DFT results

According to DFT-r2SCAN, Ni4RhPt7 [P-1] has a Ni-projected spin moment magnitude from a calculation with spin-orbit coupling of 1.02 μ_B, a Rh-projected spin moment magnitude from a calculation with spin-orbit coupling of 0.66 μ_B and a spin contribution to the total magnetic moment with SOC of 6.79 μB per formula unit.
According to r²SCAN+U, RbPb2NpI8 [P2/m] has a Np-projected spin moment magnitude from a calculation with spin-orbit coupling of 3.74 μ_B and a spin contribution to the total magnetic moment with SOC of 3.89 μB per formula unit.